First-principles data

We ran the study of doping limits (r2SCAN, against HSE06's band edges) on tetragonal ordered In0.75Al0.25As in I-42m, No. 121 and found that its p-type doping limit relative to the valence band maximum is -0.36 eV and its n-type doping limit below the CBM is -0.91 eV.

We ran the study of doping limits (r2SCAN+rVV10, against HSE06's band edges) on trigonal Sc3In3Se4S2 in P-3m1, No. 164 and found that its p-type doping limit relative to the valence band maximum is -0.68 eV and its n-type doping limit below the CBM is 0.83 eV.

We ran the study of doping limits (r2SCAN, against HSE06's band edges) on tetragonal CsZr2N3 in I4/mmm, No. 139 and found that its p-type doping limit relative to the valence band maximum is 0.50 eV and its n-type doping limit below the CBM is -0.67 eV.

We ran the study of doping limits (r2SCAN, against HSE06's band edges) on tetragonal PbTiO3 and found that its p-type doping limit relative to the valence band maximum is 0.27 eV and its n-type doping limit below the CBM is 0.56 eV.

We ran the study of doping limits (r2SCAN+rVV10, against HSE06's band edges) on SnSi9 in I-4 and found that its p-type doping limit relative to the valence band maximum is -1.28 eV and its n-type doping limit below the CBM is -1.12 eV.

When rhombohedral BaIn2Te2 in R-3m, No. 166 is calculated with the study of doping limits (r2SCAN, against HSE06's band edges), the p-type doping limit relative to the valence band maximum is -0.46 eV and the n-type doping limit below the CBM is 1.11 eV.

When orthorhombic GaAs in Pnma, No. 62 is calculated with the study of doping limits (r2SCAN, against HSE06's band edges), the p-type doping limit relative to the valence band maximum is -0.79 eV and the n-type doping limit below the CBM is -0.47 eV.

We ran the study of doping limits (r2SCAN, against HSE06's band edges) on TlIn3As2P2 in Cmm2 and found that its p-type doping limit relative to the valence band maximum is -0.22 eV and its n-type doping limit below the CBM is -1.14 eV.

We ran the study of doping limits (r2SCAN+rVV10, against HSE06's band edges) on trigonal TlInTeO6 in P321, No. 150 and found that its p-type doping limit relative to the valence band maximum is 1.63 eV and its n-type doping limit below the CBM is -1.86 eV.

We ran the study of doping limits (r2SCAN+rVV10, against HSE06's band edges) on In2SbAs in P212121 and found that its p-type doping limit relative to the valence band maximum is -0.49 eV and its n-type doping limit below the CBM is -0.91 eV.

When rhombohedral Sc2TeSe2 in R-3m, No. 166 is calculated with the study of doping limits (r2SCAN+rVV10, against HSE06's band edges), the p-type doping limit relative to the valence band maximum is 0.21 eV and the n-type doping limit below the CBM is -0.05 eV.

When monoclinic Cd4GeS6 in Cc, No. 9 is calculated with the study of doping limits (r2SCAN, against HSE06's band edges), the p-type doping limit relative to the valence band maximum is 0.83 eV and the n-type doping limit below the CBM is -0.09 eV.